Calculated properties

- MgAg2 [Immm], -2.25% uniaxial strain along [001]: r2SCAN softest optical mode frequency at q = 0 (negative if unstable) 102.4 1/cm
- rhombohedral ordered Mg0.5Hg0.5S [#160], -2.4% uniaxial strain along [11-20]: GLLB-SC calculated band-gap energy 1.85 eV
- orthorhombic Ca2IrO4 [#64]: rSCAN density of states N(E) averaged over approximately EF ± 0.4 eV 0.483 states/eV per atom
- monoclinic CdMnSe2 [#8]: PBE0 largest atomic spin magnetic moment 4.330 μ_B
- IrTaTe4, freestanding sheet, +1% biaxial strain in its plane: LDA calculated band-gap energy 0.00 eV
- monoclinic As2Ta [#12]: PET-OMat-S (machine-learned potential) formation energy from the elements -0.41 eV atom⁻¹
- monoclinic N3Nb2Ta [#11], -1% uniaxial strain along [001]: r2SCAN maximum first-shell bond length around nitrogen 2.296 Å, average lateral strain 0.388 %
- orthorhombic La3N3O4Si2 [#71], +2.25% biaxial strain in the (001) plane, other dimensions held: MACE-MPA-0 (machine-learned potential) strain energy 15.11 meV/atom, mean biaxial stress (tension positive) 8.477 GPa
- tetragonal Li3PS4 [#121], at 5 GPa: r2SCAN CBM effective mass 0.54 m_0
- orthorhombic Al4CoCuNi2 [#47]: rVV10 density of states N(E) averaged over approximately EF ± 0.2 eV 0.463 states/eV per atom
- Pt4GeV [P-6m2]: AM05 total magnetic moment per atom 0.17 μB/atom
- Pb2ZrHfO6 [Pmm2]: LAK CBM effective mass 0.34 m_0
- rhombohedral FeRe3Si4 [#146]: PET-OMat-S (machine-learned potential) compression modulus 226 GPa
- trigonal CoNiRuSi6 [#156]: PBE lattice parameter a 3.839 Å, unit cell dimension c 9.693 Å, density ρ 5.198 g/cm^3, mean nearest-neighbor separation 2.333 Å
- tetragonal GaLi4Ni5 [#83]: PBEsol (remark: doubtful) density of states N(E) averaged over approximately EF ± 0.2 eV 0.513 states/eV per atom
- orthorhombic As2B3Sb [#44]: GLLB-SC direction-averaged hole mass mh (harmonic mean) 0.233 m_0
- monoclinic CdCu2O4Sn [#12], +0.75% biaxial strain in the (001) plane: r2SCAN atomic volume 14.1 A^3/atom
- trigonal ordered Hf0.5Ti0.5S2 [#164]: PBE+D3(BJ) (remark: doubtful: the gap is so narrow that the bands may be crossed or inverted) calculated Eg^dir 0.347 eV
- trigonal SSeTeZn3 [#156]: GW (G0W0 from PBE) calculated Eg^dir 1.242 eV
- orthorhombic N2OTi2 [#36]: PBE (remark: doubtful) direction-averaged hole mass mh (harmonic mean) 1.806 m_0
- HfSe2Te2Ti, freestanding sheet, on the lattice of HfZrSe2Te2: PBE mean nearest-neighbor separation 2.707 Å, thickness between the outermost atoms 3.607 Å, mean Ti-site bond distance (CN = 6) 2.698 Å
- In3Al2PSb4 [R3m]: LAK (remark: doubtful: it includes the strain energy of another functional's geometry) formation energy from the elements -0.23 eV atom⁻¹
- tetragonal HLiO [#129], -2.4% uniaxial strain along [110]: GW (G0W0 from PBE) calculated band-gap energy 7.48 eV
- triclinic GaLiMo2O8 [#2]: PBEsol static εr 10.6
- Ga-II [#220], -3% uniaxial strain along [110]: PBE density ρ 6.138 g/cm^3, mean nearest-neighbor separation 2.817 Å, shortest Ga–X distance (X in the first shell) 2.817 Å, maximum first-shell bond length around gallium 2.881 Å, average lateral strain 1.351 %; vs expt.: unstrained Ga (Cmce): density = 5.93 g/cm³ (293 K)
- orthorhombic ordered AlP0.5As0.5 [#46]: RPBE CBM effective mass 0.32 m_0
- trigonal S4SnTi [#156]: HSE06 calculated Eg^dir 1.409 eV
- tetragonal O4ScTa [#119]: PBEsol elastic stiffness constant C13 123.9 GPa, elastic stiffness constant C33 188.9 GPa, elastic stiffness constant C44 32.50 GPa, ν (Hill average) 0.358, longitudinal wave velocity of the polycrystalline aggregate 6.408 km s⁻¹, speed of sound (shear waves, polycrystal) 3.012 km s⁻¹
- Bi5SbSe3Te3 [P3m1]: GFN1-xTB (tight binding) compression modulus 65 GPa
- hexagonal CdTe [#181], -2% uniaxial strain along [0001]: Stillinger-Weber (force field) strain energy 1.015 meV/atom, uniaxial stress (tension positive) -0.494 GPa
- ITl, freestanding sheet: LDA ionization energy 5.18 eV
- monoclinic AsO10PSb2 [#5]: PBE lattice parameter a 6.871 Å, unit-cell edge length b 8.468 Å, unit cell dimension c 7.189 Å, density ρ 4.481 g/cm^3, mean nearest-neighbor separation 1.723 Å, angle β between the conventional lattice vectors a and c 115.5 °